According to r2SCAN + SOC + Boltzmann transport with a constant mean free path, LaCuSi [P63/mmc] (r2SCAN structure) (remark: not checked against measurements) has an orbital MR (B ⊥ I, Bλ = 100 T nm, three-axis average) of 2.6 %, an orbital MR (B ⊥ I, Bλ = 1000 T nm, three-axis average) of 60 %, a three-axis-averaged longitudinal orbital magnetoresistance at Bλ = 100 T·nm of 0.27 % and a three-axis-averaged longitudinal orbital magnetoresistance at Bλ = 1000 T·nm of 4.4 %.

According to PBE0-D3(BJ)//ωB97X-D3(BJ), the ZrCl3(CO) + Cl channel of gas-phase ZrCl4(CO) dissociation (remark: not checked against measurements) has a bond dissociation energy (BDE) at 0 K of 4.32 eV.

According to LAK on r2SCAN geometries, an In atom (neighbours O at 2.11, 2.13, 2.30, 2.32 and 2.33 Å; H at 1.82 Å; nearest metal Zn at 3.03 Å; 1.82 Å from the defect) at an O vacancy holding two H (charge 0; as two H on metals; the missing O was bonded to 4 In; nearest metals In at 1.9 Å, In at 2.2 Å, In at 2.4 Å, In at 2.4 Å and Ga at 3.4 Å) in amorphous mixed oxide of indium, gallium and zinc in the atomic proportions 3:1:2 (remark: such values missed their lab check, which had only other elements; a learned potential made the glass; the sign means little, as η is near 1) has a ¹¹⁵In NMR quadrupolar coupling parameter C_Q of 280 MHz and an EFG tensor asymmetry of 0.92.

According to r2SCAN+rVV10, the reaction H2O → OH* + H* (dissociative adsorption) on Mo(110) surface, no adsorbates or surface termination groups (A = 1.12 nm² per surface cell) has a ZPE contribution to the surface reaction barrier E_a, referenced to the adsorbed reactant of -0.19 eV, a zero-point correction to E_TS, with the separated reactants as the zero of energy of -0.11 eV, a ZPE contribution to the adsorption energy of the precursor state before reaction of 0.08 eV and a change in zero-point energy from the separated reactants to the product of -0.04 eV.

According to ωB97M-V/SMD//B3LYP-D4, the aqueous cleavage of the Si-C bond of Si(OH)3-CH2SiH3 (a cluster model of SiC or SiCO) by HF2⁻ (6 further explicit waters, etchant at 1 mol/L, associative path) (remark: this method missed its lab check) has a relative Gibbs energy of the pre-reactive complex (25 °C, separated reactants as zero) of 19.2 kJ mol⁻¹, a Gibbs free energy of the first transition state (Si-F bond formation) relative to the separated reactants at 25 °C of 69.3 kJ mol⁻¹, a G_rel of the intermediate (adduct, 25 °C, separated reactants as reference) of 54.0 kJ mol⁻¹, a relative Gibbs energy of TS2 at 25 °C (Si-C cleavage and 3 H transfers, separated reactants = 0) of 151.1 kJ mol⁻¹ and a ΔG of the product complex vs. separated reactants (25 °C) of -76.4 kJ mol⁻¹.

According to r2SCAN + Boltzmann transport with electron-phonon scattering, L21 AlScPd2 (remark: this method missed its lab check; the lattice has imaginary phonons at 295 K in one or more functionals) has a ρ_ph(295 K) of 20.9 μΩ·cm and an electron mean free path at 295 K, ρλ/ρ_ph of 4.59 nm.

According to r2SCAN ΔSCF on r2SCAN+rVV10 geometries, a C atom (in C6H19N2Si, which has no bond to the surface; bonded to 3 H and N; C-N 1.49 Å; one of 3 alike) of reacted SiMe2(NMe2)2 (turned into C6H19N2Si (with H from the slab, with no bond to the surface)) on Ru(0001) fully covered with fcc-site H (surface concentration Γ = 0.99 nm⁻²) (remark: its lab check passed, but had no case like this; other products may be lower; the hole is probably overscreened in this small cell; a charge-transfer final state, so the main line may lie higher) has a C 1s core-level binding energy relative to E_F (calibrated against one experimental peak) of 287.28 eV.

At the r2SCAN+rVV10 level, a t-Hf0.5Zr0.5O2 (101) slab in vacuum (P42/nmc, 5 cation layers) (indexed on a 3.6 × 3.6 × 5.2 Å cell, Hf and Zr in alternate planes, in-plane lattice relaxed, with areas as cut, bare) (remark: not checked against measurements; the k-mesh can miss a band edge) shows an E_EA from the bulk CB edge on the high-vacuum-level side of the film of 3.02 eV and an E_ea relative to the bulk conduction-band edge (face with the lower vacuum energy) of 2.88 eV.

At the HSE06 level, the W_Hf defect in monoclinic HfO2 (charge 0, spin 1, about C1 symmetry, nucleus: Hf with 7 O at 2.04 to 2.25 Å, 3.4 Å from the atom with the most spin) (remark: hardly checked against measurements for such a metal; the isotropic part lacks core polarization) shows a ¹⁷⁷Hf Fermi contact hyperfine interaction of 6.03 MHz and an axial part (A∥ − A_iso)/2 of the ¹⁷⁷Hf hyperfine tensor of 0.23 MHz.

According to HSE06+rVV10 on r2SCAN+rVV10 geometries, one indium atom on an unsupported 1H-phase MoTe2 monolayer with one tellurium vacancy on the upper side (adsorbed from above, 62-atom sheet supercell) has a HOMO energy referenced to vacuum at the atom-bearing face of -5.29 eV and a LUMO energy relative to the vacuum level on the atom's side of -4.05 eV.

At the r2SCAN+rVV10 level, H2 adsorbed on a full inhibitor layer of aniline (bound by aniline → C6H6N* + ½ H2; 2.0 per nm²) on bare (110) face of tungsten (A = 1.48 nm² per cell) (remark: includes a rearrangement of the surface; the adsorbed molecule has a nearly broken bond) shows a minimum H(molecule)–W(surface) distance of 1.84 Å, a largest relative increase in intramolecular H–H bond length on adsorption of 24 % and a total Bader charge of the adsorbed molecule of -0.22 e.

According to ωB97X-D3(BJ), the product complex of the gas-phase ligand exchange SiH(N(CH3)2)3 + AlH3 → SiH2(N(CH3)2)2 + AlH2(N(CH3)2) (total electron spin 0) has an aluminum–nitrogen distance for the bond that the reaction forms of 1.89 Å and a Mayer bond order (MBO) of the Al–N bond created during the reaction of 0.74.

At the PBE0-D3(BJ) level, gaseous VBr3 shows a shortest V-Br bond in the coordination sphere of the central atom of 2.289 Å, a d_max(V-Br), center to ligand of 2.301 Å, a central V atomic charge from intrinsic atomic orbitals of 1.10 e and a QTAIM atomic charge q(V) at the central atom of 1.56 e.

At the r2SCAN-D4//ωB97X-D3(BJ) level, the gas-phase dissociation SiEt(NMe2)3 → SiEt(NMe2)2 + NMe2 (remark: not checked against measurements) shows a bond dissociation energy (BDE) at 0 K of 3.76 eV.

At the r2SCAN+rVV10 level, a stack of MoSe2, MoSe2 and WSe2 (bottom to top) in AbA BcB AbA stacking (sites lettered from the bottom, anions in capitals, strained to a common lattice) (remark: not checked against measurements) shows a computed E_g of 1.2 eV.

At the HSE06 level, substitutional SH on the Te site in a freestanding 2H-MoTe2 monolayer (remark: not checked against measurements) shows a formation energy when neutral (from α-S, H2 gas and solid Te) of -0.12 eV.

According to r²SCAN, wurtzite AlN alloyed with In at 16.7% of the cation sites (fully relaxed, one Al40In8N48 SQS, lowest unconstrained polarization switching pathway found for 48 f.u.) (remark: not checked against measurements) has a switching barrier E_b of 89.9 meV per formula unit.

At the r2SCAN-D4//ωB97X-D3(BJ) level, the gas-phase dissociative ionization e⁻ + AlMe(OSiMe3) → AlMe⁺ + OSiMe3 + 2 e⁻ (remark: not checked against measurements) shows a thermochemical threshold at 0 K of 11.91 eV.

According to transition-state theory on ωB97M-V//r2SCAN+rVV10, bis(ethylcyclopentadienyl)ruthenium adsorbed on a full inhibitor layer of trimethoxy(propyl)silane (bound by Si(nPr)(OMe)3 + H* → SiC5H13O2* + CH4O; 2.8 per nm²), less one molecule per cell, on a-SiO2 slab with 4.1 surface OH per nm² (cell footprint 1.45 nm², gas pressure set to 10 Pa) (remark: not checked against measurements; one patch of a glass that a learned potential made; the slab has a lower form; with estimated vibrations) has a log10(equilibrium coverage) of the molecularly adsorbed species at 250 °C, as a fraction of sites and with reactions neglected of -6.3.

According to HSE06 (partly with r2SCAN force constants) + T-matrix and Boltzmann transport, the Ni_i defect in zinc-blende GaAs [F-43m, No. 216] (zero net charge) (remark: the same calculation in r2SCAN missed its lab check) has a critical defect concentration for a 10% drop in κ_L at 300 K of 1e+19 cm^-3 and a critical defect concentration for a 50% drop in κ_L at 300 K of 1.8e+20 cm^-3.

At the r2SCAN+rVV10 level, a surface Si atom (bonded to O and 2 Si, and to O of the adsorbate; 1.5 Å below the adsorbate-free surface's top heavy atom) beside reacted MoO2Cl2 (inserted into a surface Si-Si bond) on Si(100)-(2×1), with one OH and one H on each dimer, and every OH on the same side of the row (coverage 0.85 per nm²) (remark: other products may be lower) shows a Si-O bond distance of 1.64 Å, a minimum bond distance r_min(Si–Si) of 2.34 Å, a Si-Si bond length (max) of 2.35 Å and a bond length between surface Si and adsorbate O of 1.67 Å.

At the HSE06 on r2SCAN+rVV10 geometries level, rock-salt MgO with 2 Ba for Mg in 16 formula units (one quasi-random cell, stress-free, space group Fmm2) (remark: not checked against measurements; the rock-salt cell is partly reconstructed) shows a computed E_g of 4.7 eV.

At the rev-vdW-DF2//r2SCAN+rVV10 level, the reaction RuO4 → RuO4* (in which the surface's Si-N bond parts) at a full inhibitor layer of butylamine (bound by BuNH2 → C4H11N*; 1.7 per nm²) on amorphous Si3N4 with 4.3 NH2 and 4.3 NH per nm² (1.16 nm² cell) (remark: not checked against measurements; from a constrained structure, not a true saddle; its edge-sharing tetrahedra may be unusually reactive; one patch of a glass that a learned potential made; the slab has a lower form) shows a transition-state energy referenced to the reactants at infinite separation of 3.08 eV and a change in transition-state energy on inhibition, inhibited minus uninhibited, most favourable site on each surface of 2.75 eV.

At the transition-state theory with Eckart tunneling on PBE0-D3(BJ)//ωB97X-D3(BJ) level, gas-phase ligand exchange between RhCl3 and Zn(C2H5)2 to form Rh(C2H5)Cl2 and Zn(C2H5)Cl (remark: not checked against measurements; a ground state's spin is unsure; overstated, as the saddle lies below the reactants; the pair may be trapped as a complex) shows a log₁₀ of the second-order rate constant (cm³ molecule⁻¹ s⁻¹) in the infinite-pressure limit at 100 °C of -10.2, a log₁₀ of the second-order rate constant (cm³ molecule⁻¹ s⁻¹) in the infinite-pressure limit at 200 °C of -11.1, a log₁₀ of the second-order rate constant (cm³ molecule⁻¹ s⁻¹) in the infinite-pressure limit at 300 °C of -11.8 and a log₁₀ of the second-order rate constant (cm³ molecule⁻¹ s⁻¹) in the infinite-pressure limit at 400 °C of -12.2.